First-principles data

PBE predicts that MnPtPdNi (space group Pmmm) has a computed band gap of 0.00 eV. PET-OMat-S (machine-learned potential) gives tetragonal CoPtSi2 (space group P4mm, tetragonal) an incompressibility of 191 GPa. PET-OMAD-S (machine-learned potential) gives orthorhombic PdPb4 (space group Ccce, orthorhombic) a mean atomic volume of 27.1 Å³/atom. LDA predicts that a two-dimensional crystal of SnZnSe2 (untwisted bilayer, Se facing a hollow of the other layer) has an adhesion energy between the two layers of 0.259 J/m^2. PBEsol+D3(BJ) predicts that hexagonal LiCuSb (space group P6_3mc, hexagonal) has a computed band gap of 0.00 eV. MACE-MPA-0 (machine-learned potential) gives CsNaAu2 (space group P4/mmm) a mean atomic volume of 31.9 Å³/atom. LDA predicts that CoPtNi (space group Imm2) has a DOS spin polarization near EF of -52.62 % and a highest spin magnetic moment among all atomic sites of 1.861 μ_B. rev-vdW-DF2 gives a two-dimensional crystal of PbSe (lead selenide) (180°-twisted bilayer with Pb in the hollow position) an adhesion energy between the two layers of 0.284 J/m^2. PBEsol gives monoclinic MnCoP4 (space group P2/m, monoclinic) a heat of formation of -0.63 eV per atom. PBEsol gives orthorhombic HfZrV2Si2Ge2 (space group Pmm2, orthorhombic) (periodic 1/1 multilayer) an average distance from Hf to its 10 nearest neighbors of 2.792 Å. PBE predicts that TaPbS2 (space group P63/mmc) (remark: doubtful: it includes the strain energy of another functional's geometry) has a heat of formation of -0.91 eV per atom. r2SCAN+D3(BJ) predicts that monoclinic Mg3In3Ge2 (space group Pm, monoclinic) has an electronic density of states near the Fermi level (within about 0.4 eV) of 0.342 states/eV per atom.